## monoclinic HfO2 (P21/c), Si–W defect pair (SiHf–WHf), charge +1, spin 1/2, about C1 symmetry, nucleus: O with 1 W at 1.99 Å and 2 Hf at 2.10 to 2.14 Å, 1.99 Å from the atom with the most spin
DD-PBE0 on HSE06 geometries results
isotropic ¹⁷O hyperfine constant A_iso: 1.89 MHz
anisotropic ¹⁷O hyperfine coupling constant b (A∥ = a + 2b): -5.92 MHz
¹⁷O NQCC: -2.68 MHz
local spin population from Voronoi analysis: 0.043 electrons

## m-ZrO2, La–Nb defect pair (LaZr–NbZr), charge -1, spin 1/2, about C1 symmetry, nucleus: O with 3 Zr at 2.08 to 2.35 Å, 1 Nb at 2.25 Å and 1 O at 2.39 Å, 2.25 Å from the atom with the most spin
PBEsol on HSE06 geometries results
isotropic ¹⁷O hyperfine constant A_iso: 0.49 MHz
anisotropic ¹⁷O hyperfine coupling constant b (A∥ = a + 2b): -3.04 MHz
local spin population from Voronoi analysis: 0.030 electrons